Calculated properties

Formula	Symmetry	Case	Theory	Remark	Result
GaN	-	As substituting for Ga (As_{Ga}), μ_tot(q = +1) = 1 μB, μ_tot(q = 0) = 0 μB	HISS + one-dimensional multiphonon theory with HSE06 coupling	one charge is never the lowest (negative U); from an extrapolated curve; near or past the s-wave limit, so it only shows fast capture; such values missed their lab check badly, and real capture can be far faster	direct non-radiative multiphonon capture cross-section for electrons at room temperature, defect initially in charge state +1 1.2e-12 cm²
diamond cubic Si	Fd-3m	vanadium (V, which isn't a vacancy) on Si's site, net spin 1 μB at charge 0 and 2 μB at charge -1	r²SCAN + one-dimensional multiphonon theory with HSE06 coupling	the spin is unsure; other routes probably dominate; such values missed their lab check badly, and real capture can be far faster	direct multiphonon hole capture cross-section at room temperature, charge state -1 1.7e-19 cm²
β-Si3N4	P6_3/m	Hg substituting for Si (Hg_{Si}), μ_tot(q = -3) = 1 μB, μ_tot(q = -4) = 0 μB	HSE06 + one-dimensional multiphonon theory	it has rearranged away from the named sites; one charge is never the lowest (negative U); an unsure charge correction; other routes probably dominate; the repulsion is overstated; such values missed their lab check badly, and real capture can be far faster	direct non-radiative multiphonon capture cross-section for electrons at room temperature, defect initially in charge state -3 4.3e-24 cm²; direct non-radiative multiphonon capture cross-section for electrons at 450 K, defect initially in charge state -3 3.5e-23 cm²; direct multiphonon electron capture coefficient at room temperature for the defect in charge state -3 5.9e-17 cm³/s; activation energy of the electron capture cross-section near 300 K, charge state -3 0.15 eV
monoclinic HfO2	P21/c	S on O's site, on the O site with 3 Hf neighbours at a mean 2.08 Å, net spin 1 μB at charge +1 and 0 μB at charge 0	DD-r²SCAN + one-dimensional multiphonon theory with HSE06 coupling	it has rearranged away from the named sites; one charge is never the lowest (negative U); the host also self-traps holes; depends on where the coupling is taken; such values missed their lab check badly, and real capture can be far faster	direct multiphonon hole capture cross-section at room temperature, charge state 0 1.5e-17 cm²
4H-SiC	P6_3mc	C vacancy defect (Vac_{C}), quasi-cubic C site, spin moment 0 μB in charge state +2 and 1 μB in charge state +1	HSE06 + one-dimensional multiphonon theory	the carrier changes its orbital on the way; from an extrapolated curve; other routes probably dominate; such values missed their lab check badly, and real capture can be far faster	direct non-radiative multiphonon capture cross-section for electrons at room temperature, defect initially in charge state +2 3.4e-18 cm²; direct non-radiative multiphonon capture cross-section for electrons at 150 K, defect initially in charge state +2 2.5e-18 cm²; direct non-radiative multiphonon capture cross-section for electrons at 450 K, defect initially in charge state +2 6.6e-18 cm²; direct multiphonon electron capture coefficient at room temperature for the defect in charge state +2 6.7e-11 cm³/s; activation energy of the electron capture cross-section near 300 K, charge state +2 0.03 eV
InGaZnO4	P2/m	Li on Zn's site, with its cations ordered, net spin 2 μB at charge +1 and 1 μB at charge 0	HISS + one-dimensional multiphonon theory with HSE06 coupling	from an extrapolated curve; other routes probably dominate; such values missed their lab check badly, and real capture can be far faster	direct non-radiative multiphonon capture cross-section for electrons at room temperature, defect initially in charge state +1 1e-24 cm²
alpha-quartz SiO2	P3221	Br on O's site, net spin 0 μB at charge +1 and 1 μB at charge 0	DD-r²SCAN + one-dimensional multiphonon theory with HSE06 coupling	one vibration describes it poorly; from an extrapolated curve; other routes probably dominate; near or past the s-wave limit, so it only shows fast capture; such values missed their lab check badly, and real capture can be far faster	direct non-radiative multiphonon capture cross-section for electrons at room temperature, defect initially in charge state +1 2.3e-13 cm²